GeBi2S2Te2 (R-3m) was studied in MACE-MPA-0 (machine-learned potential), where its formation enthalpy equals 0.00 eV/atom.
The point defect S_Cl in a sheet of V2Cl3Br3 (16.7% S substitution) was studied in DFT (r2SCAN), where its out-of-plane distance between the outermost atoms equals 3.036 angstrom and its mean distance between the dopant and its 2 nearest neighbours equals 2.226 angstrom.
Al substituting for Ge (site 5 of 5) in SiGe5N8 (Pm) (1 in 10) was studied in DFT-PBEsol (remark: doubtful: the moment doesn't fit the electron count, so bands are partly filled on this k-mesh), where its total magnetization of the cell equals 0.777 μ_B and its highest spin magnetic moment among all atomic sites equals 0.158 μ_B.
The point defect Au_Pt in platinum palladium silicide PtPdSi (I-4m2) ((001)-oriented, in-plane biaxial strain of +3%, 1 of 8 sites doped) was studied in DFT-PBEsol, where its energy of substitution equals 1.07 eV.
Within DFT (r2SCAN), a neutral S vacancy (site 8 of 8) in CdZn7S8 (P3m1) (48-atom cell, from the pure elements) is found to have an E_f of 3.67 eV.
PbCs2GeCl6 (Fm-3m) was studied in SevenNet-0+D3(BJ) (machine-learned potential), where its B0 equals 27 GPa.
alpha-CaH2(0 1 0) (t_film = 5.3 Å) was studied in DFT-PBE (remark: doubtful: it includes the strain energy of another functional's geometry), where its surface formation energy equals 0.67 J m⁻².
NiPtGeSi (Pmn2_1) was studied in DFT-PBE, where its formation enthalpy equals -0.46 eV/atom.